Calculated properties

Formula; Symmetry; System; Functional; Remark; Result
Mg2YSbO6; R-3; -; DFT (LDA); -; "average ε_∞ 3.549; mean long-wavelength refractive index 1.884; birefringence Δn (n_e − n_o) 0.017"
Al2Y; I4/mmm; on the lattice of Mg2Y; DFT (LDA); -; "D(E) averaged from about 0.2 eV below to about 0.2 eV above E_F 0.898 states/eV per atom; Fermi-surface average of v_F 4.935 10⁵ m/s"
Cu2Al3; P-3m1; -; DFT (r2SCAN); without LO-TO splitting; highest Γ-point phonon frequency 361 cm-1
Pb3Ge3S2Se2Te2; Cm; -; DFT (r2SCAN); -; electron effective mass m* 0.31 m₀
InB4N5; Imm2; -; hybrid DFT (HSE06); -; ΔE_f -0.59 eV atom⁻¹
Ti2TaRe3; P3m1; -; DFT (PBEsol); -; electrical resistivity at 300 K 12.1 uOhm cm
CaYCuGa; F-43m; -; hybrid DFT (HSE06); -; ΔE_f -0.36 eV atom⁻¹
LaO2; C2/m; -; DFT (PBEsol); -; mean atomic volume 15.1 Å^3/atom
CsInW2O8; P-3m1; -; DFT (PBEsol); -; computed E_g (direct) 4.710 eV
HgCN2; R-3m; -; vdW-DF2; -; "elastic modulus C11 69.47 GPa; elastic modulus C12 49.67 GPa; elastic modulus C13 49.68 GPa; elastic modulus C33 152.0 GPa; elastic modulus C44 5.41 GPa"
HfRu4VN6; P3m1; -; N12; -; mean atomic volume 9.8 Å^3/atom
ZnIn2; Cmmm; -; vdW-DF3-opt1; -; D(E) averaged from about 0.2 eV below to about 0.2 eV above E_F 0.426 states/eV per atom